Calculated properties

When SrHfO3/Sr0.5Ca0.5Zr0.25Ti0.75O3, strained to KTaO3 (001) is calculated with a dielectric-dependent hybrid+SOC, the hole barrier from the first layer into the second is -0.462 eV, the calculated first layer's gap is 6.31 eV and the calculated second layer's gap is 3.84 eV.

When Y0.5Bi0.5ScO3/KNbO3, strained to GdScO3 (001) is calculated with a dielectric-dependent hybrid+SOC, the hole barrier from the first layer into the second is 0.841 eV, the calculated first layer's gap is 4.19 eV and the calculated second layer's gap is 2.93 eV.

We ran HSE06+SOC on GaN/AlGaN (50% Al), strained to GaN (10−10) (remark: this method failed a lab check: barrier for holes) and found that its hole barrier from the first layer into the second is 0.269 eV.

We ran HSE06+SOC on GaSb/Hg0.1875Cd0.625Mg0.1875S0.3125Se0.6875, strained to GaSb (110) and found that its hole barrier from the first layer into the second is 1.50 eV, its calculated first layer's gap is 0.593 eV and its calculated second layer's gap is 1.43 eV.

When GaAsP (12.5% P)/In0.125Ga0.875P0.8125Sb0.1875, strained to In0.125Al0.875As (001) is calculated with HSE06+SOC, the hole barrier from the first layer into the second is 0.0289 eV and the calculated first layer's gap is 1.22 eV.

We ran a dielectric-dependent hybrid+SOC on KTa0.5Sb0.5O3/SrSnO3, strained to CaZr0.75Ti0.25O3 (001) and found that its hole barrier from the first layer into the second is 0.0537 eV, its calculated first layer's gap is 5.15 eV and its calculated second layer's gap is 4.50 eV.

We ran a dielectric-dependent hybrid+SOC on K0.5Ag0.5NbO3/KNb0.25Sb0.75O3, strained to SrTiO3 (001) and found that its hole barrier from the first layer into the second is 0.995 eV, its calculated first layer's gap is 2.59 eV and its calculated second layer's gap is 3.64 eV.

We ran HSE06+SOC on CdS/InAsP (37.5% P), strained to Zn0.125Mg0.875Se (110) and found that its hole barrier from the first layer into the second is -1.36 eV, its calculated first layer's gap is 2.07 eV and its calculated second layer's gap is 0.725 eV.